Computed values

deposition of NbSi2(s) from NbBr5(g) and 13/4 SiH3N(CH3)2(g), releasing 5/4 SiBr4(g), 13/4 CH3NCH2(g) and 13/2 H2(g) by optB88-vdW//rev-vdW-DF2 (remark: this method missed its lab check, putting depositions too far uphill) -> electronic reaction energy 3.31 eV, reaction free energy with each gas at 1 bar (200 °C) -1.23 eV, reaction free energy with each gas at 1 bar (300 °C) -2.01 eV, reaction free energy with each gas at 1 bar (400 °C) -2.81 eV